{"formula": "one P atom on free-standing monolayer h-BN with a single B vacancy", "xc": "r²SCAN+rVV10", "remark": "only between two bound sites, not for getting free; leaving the opening costs more", "zero-point correction to the barrier to pass through the sheet from where it lands [eV]": -0.01}